[r2SCAN with semicore states] amorphous InGaZnO_x (In/Ga/Zn molar ratio 3/2/1), O atom (bonded to 2 Ga and 2 Zn at 1.88 to 2.37 Å), quenched, defect-free, sample ID 6 (remark: such values missed their lab check; a learned potential made the glass): electric quadrupole coupling constant C_Q of the O-17 nucleus = 3.90 MHz
[PBEsol ΔSCF on HSE06 geometries] 4H-SiC(11-20) with an overlayer of SiO2, C atom (bonded to 3 Si at 1.75 to 1.78 Å; 2.9 Å from the defect's centre; 1.0 Å into the 4H-SiC from the interface) at a C vacancy (charge 0; 2.2 Å into the 4H-SiC from the interface) in a stack (remark: atoms' shifts narrowly missed their lab check; one small model of the interface; atoms move off their sites): C 1s BE shift (reference: mean peak position inside defect-free 4H-SiC) = -1.83 eV, C 1s core-level shift in the initial-state approximation, relative to the average for atoms inside the 4H-SiC in the absence of the defect = -1.78 eV, screening term in ΔE_B(C 1s), with the mean line inside the defect-free 4H-SiC taken as zero = -0.05 eV
[r2SCAN on r2SCAN+rVV10 geometries] aminated monoclinic HfO2(001) with 3.8 × 10¹⁴ cm⁻² bridging NH2 and 3.8 × 10¹⁴ cm⁻² bridging OH, B atom (bonded to 3 F, and to O of the surface) of intact adsorbed BF3, surface coverage 0.95 nm⁻² (remark: the surface is metastable, as it has a lower form): initial-state Bader charge of B (no core hole) = 2.45 e, net Bader charge of the core-ionized boron atom, core-hole charge included = 2.31 e, increase in the adsorbate's Bader electron population with the core hole (an overestimate of the charge transfer) = 0.46
[r2SCAN + transition-state theory with a kT/h prefactor] an N vacancy near the interface of Al2O3 on GaN(0001), 3.5 Å into the GaN from interface 2, the N face, (000-1), of GaN against Al2O3, total charge +2, reaction: H in the N vacancy → the vacancy + H on a nearby anion (remark: one path at one site in one model; not checked against measurements): log10(k_forward [s⁻¹]), ZPE included, at 125 °C = -17.1, log10(k_forward [s⁻¹]), ZPE included, at 400 °C = -4.6, log10 k_r (s⁻¹, ZPE-corrected, T = 125 °C) = -1.4, log10 k_r (s⁻¹, ZPE-corrected, T = 400 °C) = 4.7